## TaNbC2 in Pmma
r2SCAN results
theoretical band gap: 0.0 eV